Ba4 Mn3 O12 Zr1 (R-3m) was studied in PBE+U, where its a equals 5.789 Å and its c-axis length equals 28.54 Å.